1. ErNiSi3 (Cmmm): r2SCAN 450 nm reflectance 51 %, 550 nm reflectance 51 %, 633 nm reflectance 50 %, 650 nm reflectance 50 %